{"formula": "diamond cubic Si", "sg": "Fd-3m", "case": "S on Si's site, net spin 0 μB at charge +2 and 1 μB at charge +1", "xc": "HISS", "remark": "such values missed their lab check", "full width at half maximum of the emission band at 0 K for electron capture at charge +2 [eV]": 0.08, "PL FWHM (0 K, hole capture, initial charge +1) [eV]": 0.08}
{"formula": "beta-Si₃N₄", "case": "Y substitutional on Si, total magnetic moment 1 μB for q = -2 and 0 μB for q = -3, metastable configuration at q = -2", "xc": "HISS", "remark": "one charge is never the lowest (negative U); such values missed their lab check", "PL FWHM (0 K, hole capture, initial charge -3) [eV]": 0.62}